Calculated properties

We ran HSE06 on Sc3Zn2Cd (P4/mmm) (remark: doubtful: it includes the strain energy of another functional's geometry) and found that its formation enthalpy is -0.38 eV atom⁻¹.

When MgC2 (P42/mnm) is calculated with sX-LDA, the calculated energy gap is 3.40 eV.